Task: estimate the DFT (r2SCAN) result for wurtzite-type AlN with indium substituted on 8.33% of the cation sites (film orientation (0001), -2% biaxial strain, Al44In4N48 simulation cell, one quasi-random structure) (remark: not checked against measurements).
Answer: unit-cell parameter a 3.079 Å and c-axis lattice parameter 5.099 Å